First-principles data

Task: estimate the B2GP-PLYP-D3(BJ)//ωB97X-D3(BJ) result for the gas-phase dissociative ionization e⁻ + Rh(SiH3)(CO)4 → Rh(SiH3)(CO)3⁺ + CO + 2 e⁻ (remark: not checked against measurements).
Answer: thermochemical onset at 0 K 9.34 eV

Q: What does ωB97M-V//ωB97X-D3(BJ) give for the gas-phase dissociative ionization e⁻ + MgCl(NMe2) → MgCl⁺ + NMe2 + 2 e⁻ (remark: not checked against measurements)?
A: The thermochemical onset at 0 K is 10.50 eV.

Q: What does ωB97M-V//ωB97X-D3(BJ) give for the gas-phase dissociative electron attachment e⁻ + GaH(NMe3) → Ga(NMe3) + H⁻ (remark: not checked against measurements)?
A: The thermochemical onset at 0 K is 2.16 eV.

Task: estimate the r²SCAN-D4//ωB97X-D3(BJ) result for the Cl-loss channel forming LaClBr⁻ in DEA to gaseous LaCl2Br (remark: not checked against measurements).
Answer: thermochemical onset at 0 K 4.04 eV

Task: estimate the ωB97M-V//ωB97X-D3(BJ) result for the gas-phase reaction e + C6F12O → CF3CFC(O)CF(CF3)2 + F⁺ + 2e (parent molecule: perfluoro(2-methyl-3-pentanone)).
Answer: thermochemical onset at 0 K 21.96 eV

Q: What does r²SCAN-D4//ωB97X-D3(BJ) give for the gas-phase dissociative ionization e⁻ + Re(NMe2) → Re + NMe2⁺ + 2 e⁻ (remark: not checked against measurements; a ground state's spin is unsure; the ion is taken intact, though it has a lower isomer)?
A: The thermochemical onset at 0 K is 11.01 eV.

Q: What does B2GP-PLYP-D3(BJ)//ωB97X-D3(BJ) give for the gas-phase dissociative ionization e⁻ + PdI2 → PdI + I⁺ + 2 e⁻ (remark: not checked against measurements; includes a large, rough spin-orbit shift)?
A: The thermochemical onset at 0 K is 12.16 eV.

Task: estimate the r²SCAN-D4//ωB97X-D3(BJ) result for the gas-phase dissociative ionization e⁻ + Se(OMe) → Se⁺ + OCH3 + 2 e⁻ (remark: not checked against measurements).
Answer: thermochemical onset at 0 K 12.11 eV

Task: estimate the CCSD(T)//ωB97X-D3(BJ) result for the MoFCl + Cl⁻ channel of DEA to gaseous MoFCl2 (remark: not checked against measurements).
Answer: thermochemical onset at 0 K 0.50 eV

Task: estimate the ωB97M-V//ωB97X-D3(BJ) result for the gas-phase dissociative electron attachment e⁻ + TeH(NMe2) → TeH⁻ + NMe2 (remark: not checked against measurements).
Answer: thermochemical onset at 0 K -0.36 eV

Task: estimate the CCSD(T)//ωB97X-D3(BJ) result for the gas-phase dissociative ionization e⁻ + SeH(NH2) → Se(NH2) + H⁺ + 2 e⁻ (remark: not checked against measurements).
Answer: thermochemical onset at 0 K 16.44 eV

Q: What does ωB97M-V//ωB97X-D3(BJ) give for the gas-phase dissociative electron attachment e⁻ + Zn(OH)(acac) → Zn(acac) + OH⁻ (acac: acetylacetonato) (remark: not checked against measurements)?
A: The thermochemical onset at 0 K is 2.50 eV.

Q: What does PBE0-D3(BJ)//ωB97X-D3(BJ) give for the gas-phase dissociative electron attachment e⁻ + tBuOH → CH3C(CH2)(CH3)OH + H⁻ (parent molecule: tert-butanol) (remark: not checked against measurements)?
A: The thermochemical onset at 0 K is 3.61 eV.

Q: What does PBE0-D3(BJ)//ωB97X-D3(BJ) give for the gas-phase dissociative electron attachment e⁻ + Ru(OH)4 → Ru(OH)3⁻ + OH (remark: not checked against measurements; a ground state's spin is unsure)?
A: The thermochemical onset at 0 K is 1.52 eV.

Q: What does r²SCAN-D4//ωB97X-D3(BJ) give for the gas-phase dissociative ionization e⁻ + SiF2(OiPr) → SiF(OiPr)⁺ + F + 2 e⁻ (remark: not checked against measurements)?
A: The thermochemical onset at 0 K is 13.65 eV.

Q: What does r²SCAN-D4//ωB97X-D3(BJ) give for the gas-phase ion-pair formation e⁻ + GaMeCl2 → GaMeCl⁺ + Cl⁻ + e⁻ (remark: not checked against measurements)?
A: The thermochemical onset at 0 K is 7.86 eV.

Q: What does r²SCAN-D4//ωB97X-D3(BJ) give for e + MnO → Mn+ + O- + e (ion-pair production, gas phase) (remark: not checked against measurements)?
A: The thermochemical onset at 0 K is 10.29 eV.

Task: estimate the CCSD(T)//ωB97X-D3(BJ) result for the gas-phase dissociative ionization e⁻ + RuCpMe → RuMe + Cp⁺ + 2 e⁻ (remark: not checked against measurements; some of this molecule's thresholds have a large triples correction).
Answer: thermochemical onset at 0 K 12.64 eV

Q: What does PBE0-D3(BJ)//ωB97X-D3(BJ) give for the gas-phase dissociative electron attachment e⁻ + TeF2 → TeF + F⁻ (remark: not checked against measurements)?
A: The thermochemical onset at 0 K is 0.32 eV.

Task: estimate the B2GP-PLYP-D3(BJ)//ωB97X-D3(BJ) result for the gas-phase dissociative ionization e⁻ + BH2(NEt2) → BH2 + NEt2⁺ (rearranged) + 2 e⁻ (remark: not checked against measurements).
Answer: thermochemical onset at 0 K 10.61 eV

Task: estimate the PBE0-D3(BJ)//ωB97X-D3(BJ) result for the Br-loss channel forming Ni(NH2)⁻ in DEA to gaseous NiBr(NH2) (remark: not checked against measurements; a ground state's spin is unsure).
Answer: thermochemical onset at 0 K 2.95 eV

Task: estimate the r²SCAN-D4//ωB97X-D3(BJ) result for the gas-phase dissociative electron attachment e⁻ + GeMe(NMe2) → Ge(NMe2) + CH3⁻ (remark: not checked against measurements).
Answer: thermochemical onset at 0 K 2.63 eV

Task: estimate the B2GP-PLYP-D3(BJ)//ωB97X-D3(BJ) result for the gas-phase dissociative ionization e⁻ + AlF3(SMe2) → AlF2(SMe2) + F⁺ + 2 e⁻ (remark: not checked against measurements).
Answer: thermochemical onset at 0 K 24.37 eV

Task: estimate the ωB97M-V//ωB97X-D3(BJ) result for the gas-phase dissociative electron attachment e⁻ + MoMeF5 → MoMeF4⁻ + F (remark: not checked against measurements).
Answer: thermochemical onset at 0 K 0.27 eV